Calculated properties

With PBEsol, we obtain for Mg$_3$Ge$_2$ (1 0 0) (No. 96) (10.6 Å thick film) an average nearest-neighbor distance of 2.698 Å, a film thickness (nucleus to nucleus) of 10.17 Å and a minimum atomic pair distance r$_{min}$ of 2.574 Å.
Calculations on KInGe$_2$O$_6$ (No. 15) with r2SCAN yield a calculated bandgap energy of 3.26 eV.
Calculations on In$_3$AlAs$_2$Sb$_2$ (No. 38) with r2SCAN yield an a of 4.391 Å, a b lattice parameter of 8.838 Å and a lattice constant c of 12.46 Å.
With PET-OMat-S (machine-learned potential), we obtain for WRu$_3$Si$_2$ (1 1 0) (No. 123) (8.1 Å thick film) an E$_{surf}$ of 2.21 J/m^2.
Calculations on Nb substituting for Ga in wurtzite GaP (P63mc) (1 in 18) with LDA yield a net spin magnetisation per cell of 2 Bohr magnetons and a largest atomic spin magnetic moment of 1.045 Bohr magnetons.
Calculations on Al2WO6 (P-31m) with r2SCAN yield a volume per atom of 9.3 A^3/atom.
With PBEsol, we obtain for ScInSe$_2$ (11$\bar{2}$0) (No. 160) (3.8 Å thick film) a calculated minimum direct band gap of 1.688 eV.
With PBEsol, we obtain for ScNiP (0 0 1) (No. 62) (10.5 Å thick film) an E$_{surf}$ of 2.18 J/m^2.
Calculations on a two-dimensional structure of HfSTe (No. 11) (1-layer slab) with LDA yield an average DOS within approximately ±0.2 eV of the Fermi level of 0.139 states/eV per atom.
Calculations on Al substituting for Hg (3-fold site) in Cs2Hg3Sn2S8 (P-1) (1 in 6) with LDA (remark: doubtful: it includes the strain energy of another functional's geometry) yield a substitution energy E$_{sub}$ of -1.46 eV.
Calculations on TeSe (0 1 0) (No. 19) (13.1 Å thick film) with PBEsol+D3(BJ) yield a work function Φ of 4.74 eV.
Calculations on the (100) surface of Ga3N2P (C2) (10.1 Å film) with PET-MAD-S 1.6 (machine-learned potential) yield an E$_{surf}$ of 0.91 J/m^2.
With v2-sregTM, we obtain for neutral $\mathrm{V_{Mg}}$ (11-fold site) in Mg$_4$In$_2$N (No. 141) (calculated in a cell of 28 atoms) an average DOS within approximately ±0.4 eV of the Fermi level of 0.264 states/eV per atom.
Calculations on the (110) surface of Ag4Cu (C2/c) (8.7 Å film) with HISS (remark: doubtful: it includes the strain energy of another functional's geometry) yield an E$_{surf}$ of 0.98 J/m^2.
With HSE06, we obtain for imiterite Ag$_2$HgS$_2$ (0 1 0) (15.7 Å thick film) a valence band maximum below the vacuum level of 6.02 eV.
With HSE06, we obtain for $\mathrm{P_{O}}$ (site 1 of 2) in MgY$_2$HfO$_6$ (No. 146) (site fraction 1/24) a substitution energy E$_{sub}$ of 7.82 eV.
Calculations on Ba2LaRuS5O (I4mm) with SevenNet-l3i5 (machine-learned potential) (remark: not the ground state) yield a volume per atom of 24.3 A^3/atom.
Calculations on GaAl$_4$N$_2$P$_3$ (1 0 0) (No. 119) (7.2 Å thick film) with HSE06 yield an E$_{vac}$ − E$_{CBM}$ of 3.86 eV.
Calculations on $\mathrm{Ge_{Al}}$ in Ag$_7$Al (No. 225) (site fraction 1/4) with r2SCAN yield an average DOS within approximately ±0.4 eV of the Fermi level of 0.233 states/eV per atom.
Calculations on LiSnBr$_3$ (11$\bar{2}$0) (No. 161) (14.4 Å thick film) with rev-vdW-DF2 yield an E$_{vac}$ − E$_{CBM}$ of 3.95 eV.
Calculations on $\mathrm{Pd_{Si}}$ (site 6 of 8) in 24R-SiC (No. 160) (with 12.5% palladium) with HSE06 (remark: doubtful) yield a net spin magnetisation per cell of 0.080 Bohr magnetons.
Calculations on $\mathrm{Y_{Sr}}$ (site 3 of 3) in δ-SrSiO$_3$ (site fraction 1/6) with PBEsol yield a substitution energy E$_{sub}$ of 1.44 eV.
With r2SCAN, we obtain for Ag$_4$Cu$_2$Al$_7$In (No. 8) (middle pair) a shortest In···In pair distance d$_{min}$ of 4.135 Å.
With PBEsol, we obtain for the (010) surface of TiMo8 (C2/m) (4.4 Å film) an average DOS within approximately ±0.2 eV of the Fermi level of 1.081 states/eV per atom.